DFT results

Li2ZrF6 (space group P-31m) by LDA (remark: doubtful: it includes the strain energy of another functional's geometry) -> ΔHf -3.65 eV per atom
WV4C5 (space group P-6m2) by r2SCAN -> ΔHf -0.20 eV per atom
CsRbSe (space group F-43m) by PBEsol -> ΔHf -1.07 eV per atom
lead hafnium oxide (space group P2_1/m) by MS2 (remark: doubtful: it includes the strain energy of another functional's geometry) -> ΔHf -2.69 eV per atom